BeNaP [P4/nmm], element: P | an NMR calculation (GIPAW in r²SCAN-L, calibrated on measured shifts) | δ<sub>iso</sub>(³¹P) -364 ppm
WRe2O6 [P42/mnm] | r²SCAN | calculated energy gap 0.00 eV
BiGd<sub>3</sub>O<sub>3</sub> [C2/m] | Boltzmann equation in r²SCAN (remark: without scattering by spins) | ratio of maximum to minimum directional lattice thermal conductivity at 300 K from the Boltzmann transport equation with the r2SCAN functional 2.03 | lowest directional κ<sub>L</sub> at 300 K (r2SCAN, phonon BTE) 1.74 W/m·K | r²SCAN-calculated mean κ<sub>ph</sub> at 300 K 2.5 W/m·K
AsLaNaO<sub>2</sub>RuTeTh [P4/nmm] | r²SCAN | volume per atom 20.2 A^3/atom
FMo<sub>4</sub>O<sub>11</sub> [Pc] | r²SCAN+U | total magnetic moment per atom 0.00 μB per atom
BeMgO<sub>2</sub> [I-42d] | r²SCAN+rVV10 | G-modulus 74 GPa | Young's modulus 194 GPa
B<sub>3</sub>C<sub>3</sub>LiMg [P6<sub>3</sub>22], temperature: 300 | Boltzmann equation in r²SCAN | r²SCAN-calculated mean κ<sub>ph</sub> at 300 K 33.2 W/m·K | lowest directional κ<sub>L</sub> at 300 K (r2SCAN, phonon BTE) 11.29 W/m·K | ratio of maximum to minimum directional lattice thermal conductivity at 300 K from the Boltzmann transport equation with the r2SCAN functional 3.91 | mean ratio of phonon line width to phonon frequency at 300 K (DFT-BTE, r2SCAN) 0.82 % | coherence fraction κ<sub>C</sub>/(κ<sub>P</sub> + κ<sub>C</sub>) at 300 K from r2SCAN BTE calculations 5.72 %
lithium beryllium silicate (213) [I-4] | r²SCAN | surface formation energy 1.37 J m⁻²